{"compound": "NaMgPSO3·9H2O", "space_group": "#4", "method": "r2SCAN+rVV10", "mean Bader basin volume (Na) [Å³]": 8.8, "mean Bader basin volume (Mg) [Å³]": 4.6, "mean Bader basin volume (H) [Å³]": 1.8, "mean Bader basin volume (P) [Å³]": 4.3, "mean Bader basin volume (O) [Å³]": 17.9, "mean Bader basin volume (S) [Å³]": 32.2}
{"compound": "TiTaS4 (titanium tantalum sulfide)", "space_group": "#12", "method": "r2SCAN+rVV10", "mean Bader basin volume (Ti) [Å³]": 8.8, "mean Bader basin volume (Ta) [Å³]": 11.9, "mean Bader basin volume (S) [Å³]": 23.9}